Formula, Symmetry, Case, Functional, Remark, Result
gaseous AlI2⁺, -, "singlet, cation of: aluminium diiodide", ωB97X-D3(BJ), -, Hirshfeld charge on the Al atom 0.67 e; Hirshfeld charge on each I atom 0.17 e
Sn3Pt2, P63/mmc, crystal structure from r2SCAN, LAK, -, mean Fermi velocity 10.2 ×10⁵ m/s
AlCu (001), C2/m, "outer planes as cut: Cu/Cu/Al/AlCu at depths of 0.0/0.1/1.3/1.4 Å, axes: 12.1 × 4.1 × 6.9 Å", optB88-vdW//rev-vdW-DF2, not checked against measurements, surface energy (at mid-range chemical potentials) 1.60 J/m2
a-HfO2 with a surface OH coverage of 6.7 per nm², -, "reaction MoO2Cl2 → MoO2Cl* + Cl*, surface cell area 1.19 nm², p = 10 Pa", transition-state theory on rev-vdW-DF2//r2SCAN+rVV10, this method missed its lab check on sticking probabilities; a higher saddle may lie on the way; one patch of a glass that a learned potential made; other bonds change too; the saddle may be that of another motion, log10 of the rate constant of the reaction from the adsorbed state in s⁻¹ (250 °C) 12.0
bare (0001)-oriented ruthenium surface, -, "F atom (bonded to C, and to Ru of the surface) of intact adsorbed CH3F, coverage = 0.99/nm2", RPBE ΔSCF on r2SCAN+rVV10 geometries, not checked against measurements, "core-level F 1s binding-energy shift (relative to F bonded to C in gaseous CH3F, after adding the adsorbate-free surface's work function) -1.68 eV"
the gas-phase dissociative electron attachment e⁻ + InCl2(NHtBu) → InCl(NHtBu) + Cl⁻, -, -, r2SCAN-D4//ωB97X-D3(BJ), not checked against measurements, thermochemical threshold energy at 0 K 0.18 eV
"SiO2(101) (α-cristobalite, 4.9 single SiOH/nm²)", -, "HfCl4 adsorbed, surface cell area 1.63 nm², p = 10 Pa", transition-state theory on rev-vdW-DF2//r2SCAN+rVV10, not checked against measurements, "log10 of the equilibrium fractional coverage by the intact molecule, ignoring reactions (250 °C) -5.8"
clean (110)-oriented RuAl surface, -, "surface Ru atom (bonded to 2 H, 6 Al and 4 Ru; 0.1 Å above the adsorbate-free surface's top heavy atom) beside intact adsorbed H2, coverage = 1.00/nm2", r2SCAN+rVV10, "partly dissociated, with a bond stretched by over 18%", bond length Ru-H 1.69 Å; shortest bond length Ru-Al 2.57 Å; longest bond length Ru-Al 2.68 Å; shortest bond length Ru-Ru 3.00 Å; longest bond length Ru-Ru 3.05 Å
anatase (titanium(IV) oxide), -, "vacancy–hydrogen complex (V_Ti–H_i), charge -3, atom: O with 1 H at 0.99 Å and 2 Ti at 1.97 Å, 1.0 Å from the defect", r2SCAN ΔSCF, such values missed their lab check, core-level O 1s binding-energy shift (relative to the perfect crystal) 0.71 eV; initial-state part of the O 1s shift (relative to the perfect crystal) -0.04 eV; final-state (screening) part of the O 1s shift (relative to the perfect crystal) 0.75 eV
cubic scandium(III) oxide, Ia-3, "boron substituting for scandium (B_Sc), Wyckoff 24d, CN = 6 (O), d_avg = 2.12 Å", r²SCAN, -, "unpaired electrons (charge +4) 0.0; unpaired electrons (charge +3) 1; unpaired electrons (charge +1) 1; unpaired electrons (charge 0) 0.0; unpaired electrons (charge -2) 0.0; local moment on the B atom (charge +3, in its PAW sphere) -0.01 μB"
"SiH2 adsorbed on bare Ge(100), with buckled dimers (p(2×2))", -, "coverage 0.78 per nm², intact", r2SCAN+rVV10, -, net Bader charge on the adsorbate 0.30 e; vacuum level shift on adsorption -0.12 eV
"Pbca ZrO2 doped with 6.25% La on the cation sublattice, with 1.56% charge-compensating plus 1.56% uncompensated vacancies on the O sublattice", -, "zero stress, one Zr30La2O62 special quasirandom structure (SQS)", r2SCAN+rVV10, not checked against measurements, energy relative to the polar Pca21 phase -8.6 meV per formula unit
diamond cubic elemental silicon, -, "substitutional thallium (Tl_Si), lowest-energy configuration for each charge state", DD-r2SCAN, -, "isotropic principal value of the elastic dipole (positive if it expands the crystal) (charge -1, Fermi level at the valence band top) 7.4 eV"
gas-phase dissociation Mo(NtBu)2Me2 → Mo(NtBu)2Me + CH3, -, -, PBE0-D3(BJ)//ωB97X-D3(BJ), not checked against measurements, bond dissociation energy at 0 K 2.93 eV
scandium trialuminide, Pm-3m, copper substituting for scandium (Cu_Sc), PBEsol on r2SCAN geometries, not checked against measurements, solution energy (against bulk Cu and bulk Sc) 2.63 eV
Cu substituting for W in free-standing monolayer 2H-WSe2, -, -, r2SCAN+rVV10, such values missed their lab check, transition level above valence band (+1/0) 0.08 eV; transition level below conduction band (+1/0) 1.62 eV; transition level relative to the vacuum level (+1/0) -5.26 eV; transition level above valence band (0/-1) 0.95 eV; transition level below conduction band (0/-1) 0.75 eV; transition level relative to the vacuum level (0/-1) -4.40 eV
a-In–Ga–Zn–O with cation ratio In:Ga:Zn = 2:1:1, -, "In atom (bonded to 5 O; 3.79 Å from the defect) at interstitial H (charge -1; as a hydroxyl; nearest metals Ga at 2.4 Å, In at 2.7 Å, In at 2.7 Å, In at 2.8 Å and In at 2.8 Å)", LAK on r2SCAN geometries, "such values missed their lab check, which had only other elements; a learned potential made the glass; metals trap two of the electrons, and in HSE06 such forms are almost never as stable as charge +1", quadrupole coupling C_Q of ¹¹⁵In 248 MHz
isolated Sb⁰–Sb⁰ atom pair, -, lowest electronic state identified, scalar-relativistic r2SCAN, -, highest occupied orbital energy (0.35 Å apart) -6.50 eV; highest occupied orbital energy (0.4 Å apart) -6.52 eV; highest occupied orbital energy (0.45 Å apart) -5.83 eV; highest occupied orbital energy (0.5 Å apart) -5.79 eV; highest occupied orbital energy (0.6 Å apart) -4.75 eV; highest occupied orbital energy (0.7 Å apart) -3.42 eV
polar Pca2₁ ZrO2 containing Al on 6.25% of cation sites together with compensating O-site vacancies on 1.56% of O sites, -, "(001) layer strained biaxially by 0%, random alloy modelled by a single Zr30Al2O63 SQS, no domain walls, long axis as 1 and polarization direction as 3, fluorite taken as the nonpolar reference", r2SCAN+rVV10, not checked against measurements, elastic constant C44 68 GPa; elastic constant C55 52 GPa; elastic constant C66 92 GPa
O-terminated TiN(111) with 1 ML O on the sites of the next N layer and H on 1/3 of the O atoms, -, "reaction O-H* + MoOCl4 → O-MoCl4(OH)*, 0.93 nm² supercell", r2SCAN+rVV10, -, length of the new H-O bond in the product 0.97 Å; length of the new Mo-O bond in the product 2.48 Å
a-InGaZnO4 (cooling rate 3 K/ps), -, "O atom (bonded to 1 Ga and 2 Zn; to 2 Ga and 2 Zn without the defect; 2.87 Å from the defect) at an O vacancy (charge +2; the missing O was bonded to 1 In, 1 Ga and 1 Zn; nearest metals Ga at 2.2 Å, In at 2.3 Å, Zn at 2.3 Å, Zn at 2.7 Å and Zn at 3.2 Å)", r²SCAN, "not checked against measurements; a learned potential made the glass; without the cell's charged background, about 0.2 eV higher per unit of positive charge; with the core hole its sign may differ", initial-state O 1s binding-energy shift (relative to its element's mean in the defect-free film) -0.07 eV; initial-state O 1s binding-energy shift (relative to the same atom without the defect) -0.06 eV
InGaZnO4:Al (R3m) at a doping concentration of 7.7×10²⁰ cm⁻³ (6.25% of Zn replaced), -, "crystalline, Ga and Zn in distinct layers, ordered neutral dopants, lattice constants fixed at pristine r2SCAN values, SOC neglected", TASK on r2SCAN geometries, the same calculation in HSE06 missed its lab check, Fermi level above the valence band edge 3.599 eV; rise of the absorption edge 0.930 eV; optical effective mass of the electrons 0.403 m_e; unscreened plasma energy 1.62 eV
gas-phase reaction TaF4(OEt) → TaF3(OEt) + F, -, -, a collision-limit estimate on ωB97M(2)//PBE0-D3(BJ), not checked against measurements, log10 of an upper bound on the high-pressure rate constant in s⁻¹ (200 °C) -47.1; log10 of an upper bound on the high-pressure rate constant in s⁻¹ (300 °C) -35.9; log10 of an upper bound on the high-pressure rate constant in s⁻¹ (400 °C) -28.0
gas-phase dissociative electron attachment e⁻ + Sn(O)Me2 → Sn(O)Me⁻ + CH3, -, -, ωB97M-V//ωB97X-D3(BJ), not checked against measurements, thermochemical threshold energy at 0 K 0.08 eV